## MnIBr (P21/c)
r²SCAN+U+rVV10 results
nearest neighbours (Mn–Br): 2.70 Å
nearest neighbours (Mn–I): 2.88 Å

## Ba5Al2Sn5 (C2/m)
r²SCAN results
nearest neighbours (Al–Sn): 2.69 Å
nearest neighbours (Sn–Sn): 3.32 Å
nearest neighbours (Ba–Al): 3.59 Å
nearest neighbours (Ba–Sn): 3.60 Å

## K<sub>2</sub>TlNpCl<sub>6</sub> (P2<sub>1</sub>/c)
r²SCAN+rVV10 results
nearest neighbours (Np–Cl): 2.73 Å
nearest neighbours (K–Cl): 3.10 Å
nearest neighbours (Tl–Cl): 3.10 Å

## Au<sub>8</sub>GaAl<sub>2</sub> (C2/m)
r²SCAN results
nearest neighbours (Au–Ga): 2.56 Å
nearest neighbours (Au–Al): 2.57 Å

## BaScPd (P4/nmm)
r²SCAN results
nearest neighbours (Sc–Pd): 2.73 Å
nearest neighbours (Ba–Pd): 3.57 Å

## WFePt<sub>2</sub> (Pmmm)
r²SCAN results
nearest neighbours (Pt–Pt): 2.69 Å
nearest neighbours (W–Fe): 2.70 Å

## FeNi<sub>6</sub>Pd (P4/mmm)
r²SCAN results
nearest neighbours (Fe–Ni): 2.46 Å
nearest neighbours (Ni–Ni): 2.46 Å
nearest neighbours (Ni–Pd): 2.52 Å

## KO<sub>3</sub> (I4/mcm)
r²SCAN results
nearest neighbours (O–O): 1.35 Å
nearest neighbours (K–O): 2.84 Å

## YIr2Ga2 (P4/nmm)
r²SCAN results
nearest neighbours (Ir–Ga): 2.43 Å
nearest neighbours (Y–Ir): 3.17 Å

## Na<sub>2</sub>In<sub>3</sub>Ge (Cm)
r²SCAN results
nearest neighbours (In–Ge): 2.69 Å
nearest neighbours (Na–Ge): 3.24 Å
nearest neighbours (Na–In): 3.25 Å

## CsHoS2 (R-3m)
r²SCAN+rVV10 results
nearest neighbours (Ho–S): 2.75 Å
nearest neighbours (Cs–S): 3.45 Å

## Sr<sub>2</sub>Au<sub>3</sub>GaAl<sub>4</sub> (P-4m2)
r²SCAN results
nearest neighbours (Au–Al): 2.57 Å
nearest neighbours (Ga–Al): 2.64 Å
nearest neighbours (Sr–Al): 3.37 Å

## K3Sc3US8 (No. 166)
r²SCAN+rVV10 results
nearest neighbours (Sc–S): 2.60 Å
nearest neighbours (U–S): 2.70 Å
nearest neighbours (K–S): 3.16 Å

## Ti<sub>8</sub>Si<sub>2</sub>C<sub>3</sub>N<sub>3</sub> (P-3m1)
r²SCAN results
nearest neighbours (Ti–C): 2.08 Å
nearest neighbours (Ti–N): 2.09 Å
nearest neighbours (Ti–Si): 2.67 Å

## La<sub>2</sub>Pt<sub>3</sub>Ga<sub>6</sub> (P-62m)
r²SCAN results
nearest neighbours (Pt–Ga): 2.53 Å
nearest neighbours (La–Ga): 3.25 Å

## RbSrBeBr<sub>5</sub> (C2/c)
r²SCAN+rVV10 results
nearest neighbours (Be–Br): 2.20 Å
nearest neighbours (Sr–Br): 2.89 Å
nearest neighbours (Rb–Br): 3.23 Å